Computed values

amorphous In-Ga-O with In:Ga = 3:1, O atom (bonded to 3 In; 2.54 Å from the defect) at interstitial H (charge +1; as a hydroxyl; nearest metals In at 2.6 Å, In at 2.7 Å, In at 2.8 Å, Ga at 2.9 Å and In at 3.5 Å) by LAK on r²SCAN geometries (remark: such values missed their lab check; a learned potential made the glass) → ¹⁷O quadrupole coupling constant (C_Q) 5.08 MHz